DFT results

Formula, Space group, Functional, Remark, Heat of formation [eV atom⁻¹]
orthorhombic ordered Sc4Al0.5In0.5BiN2, "Imm2, orthorhombic", PBEsol, -, -1.27
rhombohedral Pt2Cu, "R-3m, rhombohedral", HSE06, doubtful: it includes the strain energy of another functional's geometry, -0.13
monoclinic LaAl3O6, "C2/c, monoclinic", LDA, doubtful: it includes the strain energy of another functional's geometry, -3.45
hexagonal Ti4C3Bi, "P6_3/mmc, hexagonal", r2SCAN, -, -0.83